Q: What does hybrid DFT (HSE06) give for an iridium interstitial (Ir<sub>i</sub>) in 4H-carborundum (4H polytype, charge +2, spin 1/2, about Cs symmetry, nucleus: Si with 4 C at 1.77 to 2.05 Å and 1 Ir at 2.20 Å, 2.2 Å from the atom with the most spin, mean of 2 alike) (remark: this charge is never the stable one; sensitive to the k-mesh; the isotropic part lacks core polarization)?
A: The ²⁹Si isotropic hyperfine coupling constant is -0.10 MHz and the silicon-29 dipolar hyperfine coupling constant (A∥ − A<sub>iso</sub>)/2 is -6.80 MHz.

Task: estimate the DFT (r2SCAN) result for cobalt diffusing interstitially in titanium monosilicide (space group Pnma, #62) (axes b < c < a).
Answer: Bader atomic charge of cobalt in the transition-state configuration -1.20 e, transition-state cobalt magnetic moment 0 μB, V<sub>rel</sub> (saddle point) 15.2 Å^3, shortest Co-Ti interatomic distance at the saddle point 2.01 Å and shortest Co-Si interatomic distance at the saddle point 2.14 Å

Q: What does DFT (r2SCAN) give for an In atom (with a share of the trapped electrons; neighbours O at 2.18, 2.20, 2.27 and 2.34 Å; nearest metal Zn at 2.80 Å; 4.44 Å from the defect) at interstitial H (charge -1; as a hydroxyl; nearest metals Zn at 2.3 Å, Zn at 2.3 Å, Zn at 2.5 Å, Zn at 2.6 Å and Zn at 2.8 Å) in a-InGaZnO (In:Ga:Zn = 2:1:3) (remark: not checked against measurements; a learned potential made the glass; metals trap two of the electrons, and in HSE06 such forms are almost never as stable as charge +1; includes a lasting rearrangement of the glass; without the cell's charged background, about 0.2 eV higher per unit of positive charge; with the core hole its sign may differ)?
A: The In 1s binding energy shift without final-state effects, relative to the In average in the defect-free film is 0.45 eV and the initial-state In 1s core-level binding energy shift relative to the same atom in the defect-free structure is -0.08 eV.

Task: estimate the TASK result for C on Ga's site with added H near the interface of Al2O3 on GaN(0001) (3.3 Å into the GaN from interface 1, the Ga face, (0001), of GaN against Al2O3) (remark: one site in one model; shallow levels aren't counted; the passivant doesn't stay bonded at the defect; includes a wider rearrangement of the stack).
Answer: charge state with minimum formation energy at the GaN VBM 4 e and stable charge state at the CBM of GaN 0.00 e

Q: What does LAK with a full core hole on r²SCAN geometries give for an O atom (neighbours Ga at 1.85 Å (which has 4 O), Ga at 1.86 Å (4 O), Ga at 1.93 Å (3 O); 3.13 Å from the defect) at an O vacancy (charge 0; the missing O was bonded to 3 Ga; nearest metals Ga at 1.4 Å, Ga at 1.6 Å, Ga at 2.3 Å, Ga at 3.4 Å and Zn at 3.4 Å) in amorphous Ga-Zn-O with Ga:Zn = 2:1 (remark: such values missed their lab check; a learned potential made the glass)?
A: The oxygen K-edge absorption threshold shift ΔE relative to the same atom in the absence of the defect is -0.35 eV and the O K-edge absorption centroid shift relative to the same atom without the defect is -0.08 eV.

Task: estimate the DD-r²SCAN result for a vacancy–zirconium defect pair (VO–ZrGa) in monoclinic gallium sesquioxide (on an Ga site with 6 O neighbours (mean 2.00 Å) and an O site with 4 Ga neighbours (mean 2.01 Å), total moment 1 μB at q = +2 and 0 μB at q = +1, metastable geometry at q = +2 and +1) (remark: one charge is never the lowest (negative U); the pair isn't bound at some charges; such values missed their lab check).
Answer: E<sub>rel</sub> (q = +2, from the q = +1 geometry) 1.29 eV, Huang–Rhys factor for lattice relaxation after the charge-state change +1 → +2, evaluated in charge state +2 44, 1D effective phonon energy ħΩ, charge +2, +2/+1 CCD 25 meV, E<sub>rel</sub> (q = +1, from the q = +2 geometry) 1.29 eV, Huang–Rhys factor for lattice relaxation after the charge-state change +2 → +1, evaluated in charge state +1 39 and 1D effective phonon energy ħΩ, charge +1, +2/+1 CCD 28 meV

Q: What does DFT (r2SCAN) give for interstitial molecular O<sub>2</sub> in amorphous InGaZnO<sub>4</sub> quenched at 270 K/ps (mean over sites beside voids) (remark: a learned potential made the glass; not checked against measurements; it may sooner change its charge at most sites; a lower hop is often missed; one hop doesn't show how mobile it is)?
A: The barrier height of the easiest single hop of O<sub>2</sub> to a new site, charge state 0 is 1.50 eV.

Q: What does RPBE on rescaled r²SCAN geometries give for C bound to the Ti vacancy in titanium diboride (space group P6/mmm, #191) (C with 3 NN B, host B off-site, incl. E<sub>f</sub>(V_Ti), relative to diamond and pure Ti) (remark: not checked against measurements)?
A: The heat of solution without zero-point correction is 7.40 eV.

Q: What does DD-PBE0 on HSE06 geometries give for a substitutional silver impurity at the gallium site (AgGa) in gallium mononitride (charge -1, spin 1/2, about C3v symmetry, nucleus: Ga with 4 N at 1.95 to 1.96 Å, 7.3 Å from the atom with the most spin) (remark: the isotropic part lacks core polarization)?
A: The A<sub>iso</sub>(⁶⁹Ga) is 10.4 MHz and the ⁶⁹Ga anisotropic hyperfine parameter b (A∥ = a + 2b) is 0.90 MHz.

Task: estimate the DD-PBE0 on HSE06 geometries result for a niobium–lanthanum defect pair (NbHf–LaHf) in monoclinic hafnium(IV) oxide (charge +1, spin 1/2, about C1 symmetry, nucleus: La with 7 O at 2.30 to 2.42 Å, part of the defect, 4.38 Å from the atom with the most spin).
Answer: net spin within the atom's Voronoi cell 0.023 electrons

Q: What does HSE06 on r²SCAN+rVV10 geometries give for a head-to-tail 90° (101) domain wall in tetragonal PbTiO<sub>3</sub> containing a substitutional W_Ti defect (charge state +2, defect at fractional coordinates (0.5, 0.5, 0.5) of the nonpolar parent cell, one defect per 89 Å² of domain wall) (remark: not checked against measurements; the periodic cell distorts the wall's potential step; uncorrected for its images' field, which can attract the wall)?
A: The E<sub>b</sub> to the domain wall (positive if attractive) is 0.109 eV and the absolute difference in defect energy between the two domains is 0.005 eV.

Task: estimate the HSE06 on r²SCAN geometries result for an Ni atom dissolved interstitially in amorphous Zr<sub>2</sub>Al<sub>2</sub>O<sub>7</sub> (averaged over the lowest-energy site in each cell) (remark: not checked against measurements; a learned potential made the glass; charge or spin leaves the guest in some cells; an electronic state is unsure).
Answer: (1+/0) charge transition level above the VBM 4.29 eV and (0/1-) charge transition level above the VBM 4.43 eV

Task: estimate the RPBE//r²SCAN+rVV10 result for the reaction O-H* + Si(OMe)4 + NH3 → O-Si(OMe)3* + MeOH + NH3 (first ligand exchange) on α-cristobalite SiO2(101) with 4.9 single silanols per nm² (1.63 nm² cell) (remark: not checked against measurements).
Answer: binding energy of both co-adsorbed molecules before reaction, negative if bound -0.26 eV, net energy change from isolated reactants to isolated products -0.05 eV, energy of the separated products relative to the separated reactants for the best site identified -0.22 eV, reaction energy from isolated reactants to adsorbed products (before desorption) -0.29 eV and desorption energy of both gaseous products 0.24 eV

Q: What does hybrid DFT (HSE06) give for oxygen interstitial close to the amorphous HfO<sub>2</sub>/amorphous InGa<sub>3</sub>Zn<sub>2</sub>O<sub>8</sub> interface (0.1 Å deep in amorphous HfO<sub>2</sub> measured from interface 2, +2 state with 1 Hf and 2 O neighbours, -2 state with 2 Hf and 1 In neighbours) (remark: one site in one model)?
A: The total spin moment in charge state -2 is 0.00 μB, the O–Hf bond length, the shortest bond of the O atom, in charge state -2 is 2.071 Å and the IAO charge on the oxygen atom (q = -2) is -0.80 e.

Task: estimate the r²SCAN with semicore states result for an In atom (bonded to 5 O at 2.11 to 2.28 Å) in amorphous In-Ga-O with In:Ga = 2:1 (no defects, quench #4) (remark: such values missed their lab check, which had only other elements; a learned potential made the glass).
Answer: ¹¹⁵In quadrupole coupling C_Q (eQV_zz/h) 230 MHz

Q: What does rev-vdW-DF2 give for an ordered monolayer of the amine C6H7N (R-NH2 → RNH2*, R = phenyl) on bare tetragonal SrTiO3(001), SrO-ended (remark: not checked against measurements; a small difference, which magnifies errors; at one density or more, protons moved, so the layer isn't quite the equation's product)?
A: The differential reaction energy per molecule from 2.20 to 3.30 molecules/nm² (negative = favorable) is -0.9 eV and the differential reaction energy per molecule from 3.30 to 4.95 molecules/nm² (negative = favorable) is -0.8 eV.

Task: estimate the TASK result for N replacing O near the interface of an amorphous SiO<sub>2</sub> layer on amorphous InGaZnO<sub>4</sub> (interface 1, depth 6.5 Å into a-InGaZnO<sub>4</sub>, CN(Ga) = 1, CN(In) = 1, CN(Zn) = 1) (remark: one site in one model; includes a wider rearrangement of the stack; not converged with the cell's size; an unsure charge correction; the same calculation in HSE06 missed its lab check).
Answer: trap energy E<sub>T</sub> − E<sub>V</sub> for the +4/-1 transition, with respect to the a-InGaZnO<sub>4</sub> valence band 1.26 eV

Q: What does LC-ωPBE-D3(BJ)/SMD//B3LYP-D4 with no outer waters give for the aqueous conversion of [AsO3(H3SiO4)]²⁻ (tetrahedral, singlet, ligand bound by 1 O, protonated at O ×3) to [AsO2(H2SiO4)(OH)]²⁻ (tetrahedral, singlet, ligand bound by 1 O, protonated at O ×2) (balanced by liquid water; ligand, in any protonation state: silicate) (remark: not checked against measurements)?
A: The ΔG° at 25 °C is -1.6 kJ/mol.

Task: estimate the hybrid DFT (HSE06) result for Nb on As's site in As2Se3 (space group C2/m) (on the 4i site with 6 Se neighbours at a mean 2.68 Å) (remark: less sure for a partly filled d or f shell; a charge may not be stable; this method missed its lab check).
Answer: (1-/2-) charge transition level above the VBM 0.92 eV and (1-/2-) charge transition level below the CBM 0.10 eV

Q: What does r²SCAN + transition-state theory give for a single H trapped at an O vacancy in amorphous In–Si–O with an In:Si cation ratio of 5:1 (averaged over sites) (remark: a learned potential made the glass; not checked against measurements; in r2SCAN it would probably ionise first at some sites)?
A: The log10 of the hop rate (s⁻¹) for the lowest-barrier jump of metal-bound H to form a hydroxyl, charge state +1, 100 °C is -1.4, the log10 of the hop rate (s⁻¹) for the lowest-barrier jump of metal-bound H to form a hydroxyl, charge state +1, 250 °C is 2.7 and the log10 of the hop rate (s⁻¹) for the lowest-barrier jump of metal-bound H to form a hydroxyl, charge state +1, 400 °C is 5.1.

Task: estimate the RPBE at r²SCAN's lattice result for N on O's site next to Y on Zr's site in monoclinic ZrO2 (space group P21/c) (charge +4, at a 3-fold site of O, C1 symmetry, local vibrational mode: the 2nd highest of 3, mainly a stretch of O-N) (remark: its lab check passed, but had no case like this; the structure may be metastable in r2SCAN).
Answer: ω<sub>harm</sub> 1174 cm^-1

Task: estimate the r²SCAN+rVV10 result for the ligand transfer F* + TiCl4 → Cl* + TiFCl3, which hands Cl to a top Zr atom (originally bonded to 6 F; already with 1 Cl in place of as many F) on (100) crystal plane of beta-phase ZrF<sub>4</sub>, as a surface (1.54 nm² surface cell).
Answer: length of the newly formed Cl-Zr bond in the product 2.44 Å

Q: What does ωB97M-V//ωB97X-D3(BJ) give for gas-phase ligand exchange between SiBr<sub>4</sub> and SiH<sub>2</sub>I<sub>2</sub> to form SiBr<sub>3</sub>I and SiH<sub>2</sub>BrI (remark: not checked against measurements)?
A: The Δ<sub>r</sub>H(298 K) is 1.6 kJ/mol, the Gibbs free energy of the products relative to the reactants at 100 °C and 1 bar is -4.7 kJ/mol, the Gibbs free energy of the products relative to the reactants at 200 °C and 1 bar is -6.3 kJ/mol, the Gibbs free energy of the products relative to the reactants at 300 °C and 1 bar is -7.8 kJ/mol and the Gibbs free energy of the products relative to the reactants at 400 °C and 1 bar is -9.3 kJ/mol.

Task: estimate the r²SCAN+rVV10//rev-vdW-DF2 result for the reaction Hf(N(CH3)2)3(NH2)(Cp)* → Hf(N(CH3)2)3Cp(NH)* + H* on Hf/N-terminated HfN(100) (remark: the same calculation in rev-vdW-DF2 missed its lab check; only an estimate, as no saddle converged).
Answer: forward activation barrier from the adsorbed reactant 1.06 eV